First-principles data

compound  case  theory  remark  result
regular Al-O bond near the interface of Al2O3 on GaN(0001)  1.6 Å into the amorphous Al2O3 from interface 1, the Ga face, (0001), of GaN against Al2O3, total charge 0, reaction: among the atoms of Al-O + HF, a step that breaks O-Al, Al-O and O-Al and forms Ga-O, O-Al, O-Al, O-Al, Al-O and Al-F  r²SCAN + transition-state theory with a kT/h prefactor  one path at one site in one model; a more direct path may be much lower; not checked against measurements  log10 of the forward rate per second (at 125 °C) 0.6; log10 of the forward rate per second (at 400 °C) 5.9; log10 of the reverse rate per second (at 125 °C) -2.0; log10 of the reverse rate per second (at 400 °C) 4.3
•C≡C3 dangling-bond defect centered on a top-layer Si site near the SiO$_2$/4H-SiC{0001} interface (model 4)  0.9 Å into the 4H-SiC from interface 1, the Si face, (0001), of 4H-SiC against SiO2, total charge 0, reaction: among the atoms of C• + NH3, a step that breaks Si-N and forms C-N  LC-ωPBE + transition-state theory with a kT/h prefactor  one path at one site in one model; a more direct path may be much lower; not checked against measurements  log10 of the forward rate per second (at 125 °C) -2.1; log10 of the forward rate per second (at 400 °C) 4.2
threefold-coordinated Si atom bonded to two Si and one O, close to the interface of HfO$_2$/SiO$_2$ on Si(001)  0.5 Å into the Si from interface 4, the lower (001) face of Si against SiO2, total charge 0, reaction: Si-F → bare Si + F in a nearby bond  HSE06 + transition-state theory with a kT/h prefactor  one path at one site in one model; the bonds that change differ from those named; not checked against measurements  log10 of the forward rate per second (at 125 °C) -22.0; log10 of the forward rate per second (at 400 °C) -7.5; log10 of the reverse rate per second (at 125 °C) 3.3; log10 of the reverse rate per second (at 400 °C) 7.5
Si4O5N2 on Si(001)  Si dangling bond (backed by three Si, a model of the Pb1 centre) near the interface, 1.0 Å into the Si from interface 2, total charge 0, reaction: among the atoms of Si-F + H2O, a step that breaks Si-F and Si-O and forms Si-O and Si-F  HISS + transition-state theory with a kT/h prefactor  one path at one site in one model; a more direct path may be much lower; not checked against measurements  log10 of the forward rate per second (at 125 °C) -19.4; log10 of the forward rate per second (at 400 °C) -5.9; log10 of the reverse rate per second (at 125 °C) -7.2; log10 of the reverse rate per second (at 400 °C) 1.2